According to r²SCAN, the a-Al2O3/crystalline TaTi interface, interfacial oxygen 7 nm⁻² (remark: a learned potential made the glass; this method failed its lab check) has an effective work function of the metal on the dielectric of 3.724 eV. At the r²SCAN level, the a-ZrO2/SrZr interface (remark: a learned potential made the glass; this method failed a lab check: effective work function on HfO₂) shows an effective work function of the metal on the dielectric of 3.569 eV. According to r²SCAN, the a-HfSiO4/largely disordered AlPb interface (remark: a learned potential made the glass; this method failed its lab check) has an effective work function of the metal on the dielectric of 3.776 eV. At the r²SCAN level, the a-HfO2/crystalline MoNi interface, interfacial oxygen 7 nm⁻² (remark: a learned potential made the glass; this method failed its lab check) shows an effective work function of the metal on the dielectric of 5.050 eV. At the r²SCAN level, the a-Al2O3/crystalline TaZrC2 interface (remark: a learned potential made the glass; this method failed its lab check) shows an effective work function of the metal on the dielectric of 3.967 eV. At the r²SCAN level, the a-ZrO2/CoV interface (remark: a learned potential made the glass; this method failed a lab check: effective work function on HfO₂) shows an effective work function of the metal on the dielectric of 4.111 eV. According to r²SCAN, HfPt on amorphous HfO2 (remark: a learned potential made the glass; this method failed a lab check: effective work function on HfO₂) has an effective work function of the metal on the dielectric of 3.587 eV. At the r²SCAN level, the a-HfO2/crystalline Ti3Al interface, interfacial oxygen 2 nm⁻² (remark: a learned potential made the glass; this method failed its lab check) shows an effective work function of the metal on the dielectric of 3.738 eV. According to r²SCAN, Mo3Cr on amorphous ZrO2 (remark: a learned potential made the glass; this method failed a lab check: effective work function on HfO₂) has an effective work function of the metal on the dielectric of 4.062 eV. At the r²SCAN level, the a-HfSiO4/crystalline Ti3ZrC4 interface (remark: a learned potential made the glass; this method failed its lab check) shows an effective work function of the metal on the dielectric of 4.954 eV. According to r²SCAN, crystalline Nb3Mo on amorphous Al2O3 with 7 O/nm² between them (remark: a learned potential made the glass; this method failed its lab check) has an effective work function of the metal on the dielectric of 3.953 eV. According to r²SCAN, the a-HfO2/crystalline VZrC2 interface, interfacial oxygen 4.5 nm⁻² (remark: a learned potential made the glass; this method failed its lab check) has an effective work function of the metal on the dielectric of 3.692 eV. At the r²SCAN level, the a-SiO2/Ta3Nb interface (remark: a learned potential made the glass) shows an effective work function of the metal on the dielectric of 4.018 eV, a Φm of the separated electrode of 3.829 eV and a rigid work of separation of 2.724 J/m^2. According to r²SCAN, crystalline Ti3ZrC4 on amorphous ZrO2 (remark: a learned potential made the glass; this method failed its lab check) has an effective work function of the metal on the dielectric of 4.554 eV. According to r²SCAN, the a-HfSiO4/Ti3Mn interface (remark: a learned potential made the glass; this method failed a lab check: effective work function on HfO₂) has an effective work function of the metal on the dielectric of 3.914 eV. At the r²SCAN level, Os3Tl on amorphous ZrO2 (remark: a learned potential made the glass; this method failed a lab check: effective work function on HfO₂) shows an effective work function of the metal on the dielectric of 4.433 eV. According to r²SCAN, the a-ZrO2/largely disordered Ba3Nb interface, interfacial oxygen 4.5 nm⁻² (remark: a learned potential made the glass; this method failed its lab check) has an effective work function of the metal on the dielectric of 3.653 eV. At the r²SCAN level, the a-ZrO2/crystalline Ti3ScN4 interface, interfacial oxygen 7 nm⁻² (remark: a learned potential made the glass; this method failed its lab check) shows an effective work function of the metal on the dielectric of 3.775 eV. According to r²SCAN, the a-HfO2/crystalline Cu interface, interfacial oxygen 7 nm⁻² (remark: a learned potential made the glass; this method failed its lab check) has an effective work function of the metal on the dielectric of 5.760 eV. At the r²SCAN level, the a-Al2O3/crystalline Mo3NbN4 interface, interfacial oxygen 2 nm⁻² (remark: a learned potential made the glass; this method failed its lab check) shows an effective work function of the metal on the dielectric of 4.139 eV. According to r²SCAN, the a-HfSiO4/Nb3Pd interface (remark: a learned potential made the glass; this method failed a lab check: effective work function on HfO₂) has an effective work function of the metal on the dielectric of 4.262 eV. At the r²SCAN level, the a-ZrO2/In3Pd interface (remark: a learned potential made the glass; this method failed a lab check: effective work function on HfO₂) shows an effective work function of the metal on the dielectric of 4.070 eV. According to r²SCAN, the a-HfO2/crystalline NbPt interface (remark: a learned potential made the glass; this method failed its lab check) has an effective work function of the metal on the dielectric of 4.217 eV. According to r²SCAN, crystalline MoZrN2 on amorphous Al2O3 with 4.5 O/nm² between them (remark: a learned potential made the glass; this method failed its lab check) has an effective work function of the metal on the dielectric of 4.836 eV.